Calculated properties

- an O vacancy near the interface of amorphous Al2O3 on amorphous In3GaZn2O8, 1.3 Å into the amorphous Al2O3 from interface 1: r²SCAN (remark: one site in one model; one charge is only metastable; the same calculation in HSE06 missed its lab check) +1/0 CTL referenced to the VBM of amorphous In3GaZn2O8 1.77 eV